r²SCAN gives the (001) surface of LaFeAl4 [Pmma] a surface formation energy of 1.07 J/m^2. r²SCAN predicts that the (001) facet of SrZnB2O5 [C2, No. 5] (remark: may be polar) has a surface formation energy of 1.50 J/m^2. r²SCAN+rVV10 gives the (01-12) facet of Rb3CuSe2 [R-3c, No. 167] a surface formation energy of 0.32 J/m^2. r²SCAN gives the (010) surface of Ba2ZnO3 [C2/c] a surface formation energy of 0.63 J/m^2. r²SCAN predicts that the (001) facet of Mn3Co4Ga [I4/mmm, No. 139] has a surface formation energy of 1.98 J/m^2. r²SCAN predicts that the (310) facet of Zr2Ru5SiB2 [P4/mbm, No. 127] has a surface formation energy of 2.78 J/m^2. r²SCAN+rVV10 gives the (021) surface of KNa3Al4Se6 [C2/m] a surface formation energy of 0.54 J/m^2. r²SCAN gives the (101) facet of Mg4Mn5Te3O18 [P-1, No. 2] a surface formation energy of 0.85 J/m^2. r²SCAN gives the (111) facet of CaBi4O9 [P2/c, No. 13] a surface formation energy of 0.50 J/m^2. r²SCAN+rVV10 gives the (10-10) facet of wurtzite CdTe [P6_3mc, No. 186] a surface formation energy of 0.33 J/m^2. r²SCAN gives the (101) facet of CuGe2As3 [Cc, No. 9] a surface formation energy of 0.69 J/m^2. r²SCAN gives the (11-20) facet of Co2AlGe2 [P-3m1, No. 164] (no spin) a surface formation energy of 1.39 J/m^2. r²SCAN gives the (22-1) facet of Ca2Ge3O8 [C2/m, No. 12] a surface formation energy of 0.92 J/m^2. r²SCAN+rVV10 gives the (10-11) facet of NaSbSe2 [R-3m, No. 166] a surface formation energy of 0.39 J/m^2. r²SCAN gives the (110) facet of LiZn2AlSe4 [I-42m, No. 121] a surface formation energy of 0.48 J/m^2. r²SCAN predicts that the (100) facet of Bi3Al5O12 [Ia-3d, No. 230] has a surface formation energy of 1.21 J/m^2.